formula	functional	remark	result
tetragonal HfO2(001)/cubic SrSe(100)	r²SCAN+rVV10	-	work of separation 0.72 J/m²; shortest distance across 2.48 Å; interface dipole 1.10 eV
monoclinic Bi2O3(010)/fergusonite GdNbO4(010)	r²SCAN+rVV10	-	work of separation 0.54 J/m²; shortest distance across 2.19 Å; interface dipole -0.94 eV
Heusler Co2FeSi(110)/cubic CoAl2O4(110)	r²SCAN+rVV10	this method failed a lab check: work of separation	work of separation 1.58 J/m²
Ca(001) on top of C-ended Ti3AlC(001)	r²SCAN+rVV10	-	work of separation 1.64 J/m²; work of adhesion (at most twice the metal's surface energy) 1.10 J/m²; contact angle 0 degrees; spacing 2.31 Å